DFT results

Rb (rubidium) [Im$\bar{3}$m, No. 229], neutral H interstitial, 32-atom cell, from the pure elements by MACE-MPA-0 (machine-learned potential) → defect formation energy 0.0 eV
ordered Mg$_{0.2}$Cd$_{0.8}$Se$_{0.6}$Te$_{0.4}$ [Cm, No. 8], neutral vacancy on the Se sublattice (next to 4 Cd), 30-atom cell, from the pure elements by SevenNet-0+D3(BJ) (machine-learned potential) → defect formation energy 2.5 eV
B20 rhodium silicide [P2$_{1}$3, No. 198], neutral vacancy on the Si sublattice, 32-atom cell, Si-rich by optB88-vdW (remark: doubtful: it includes the strain energy of another functional's geometry) → defect formation energy 1.3 eV
LaIrSi3 [I4mm], neutral Ir-on-La antisite, 25-atom cell, from the pure elements by r2SCAN → defect formation energy 4.4 eV
inverse perovskite Sc$_{3}$AlC, neutral C on the Al site, 40-atom cell, from the pure elements by PBE → defect formation energy 3.3 eV
ordered Al$_{0.625}$In$_{0.125}$Ga$_{0.25}$P$_{0.75}$As$_{0.25}$ [P1, No. 1], neutral Cu interstitial, 32-atom cell, from the pure elements by rev-vdW-DF2 (remark: doubtful: it includes the strain energy of another functional's geometry) → defect formation energy 1.8 eV
half-Heusler lanthanum platinum bismuthide [F$\bar{4}$3m, No. 216], neutral vacancy on the Pt sublattice, 24-atom cell, from the pure elements by MACE-MPA-0 (machine-learned potential) → defect formation energy 1.2 eV
Cu4 H1 N1 [P$\bar{4}$2m, No. 111], neutral vacancy on the N sublattice, under +1.2% of biaxial strain in the (001) plane, 24-atom cell, from the pure elements by PBEsol → defect formation energy -1.3 eV
Al1 C1 W1 Zr1 [P$\bar{6}$m2, No. 187], neutral vacancy on the Zr sublattice, 32-atom cell, from the pure elements by PW91 (remark: doubtful: it includes the strain energy of another functional's geometry) → defect formation energy 3.6 eV
GeSiC2 [P-4m2], neutral Si-on-C antisite, 32-atom cell, from the pure elements by PBE → defect formation energy 3.0 eV
Mo2 P4 Ta1 W1 [Amm2, No. 38], neutral vacancy on the P sublattice (next to 3 Mo, 2 Ta and 1 W), 24-atom cell, from the pure elements by PET-OMat-S (machine-learned potential) → defect formation energy 3.3 eV
GeSb2S2Te2 [R3m], neutral Sb interstitial, 28-atom cell, from the pure elements by vdW-DF (remark: doubtful: it includes the strain energy of another functional's geometry) → defect formation energy 3.2 eV
ordered Cd$_{0.25}$Hg$_{0.75}$Te [Pmm2, No. 25], neutral native Te interstitial, 32-atom cell, from the pure elements by PBEsol (remark: doubtful) → defect formation energy 1.3 eV
ordered Ge$_{0.25}$Si$_{0.75}$O$_{2}$ [P2/m, No. 10], neutral vacancy on the Ge sublattice, 72-atom cell, from the pure elements by MACE-MPA-0 (machine-learned potential) → defect formation energy 9.2 eV
3C-silicon carbide, neutral vacancy on the Si sublattice, 54-atom cell, C-rich by PBEsol → defect formation energy 7.2 eV
skutterudite cobalt triarsenide [Im$\bar{3}$, No. 204], neutral As on the Co site, 32-atom cell, Co-rich by MACE-MPA-0+D3(BJ) (machine-learned potential) → defect formation energy 3.4 eV